Calculated properties

| formula | symmetry | case | functional | remark | density of states N(E) averaged over approximately EF ± 0.2 eV [states/eV per atom] | avg. Fermi velocity vF [10⁵ m/s] |
|---|---|---|---|---|---|---|
| CdHgSTe | No. 123 | at the lattice parameters of PbHgSTe | RPBE | doubtful | 0.275 | 7.100 |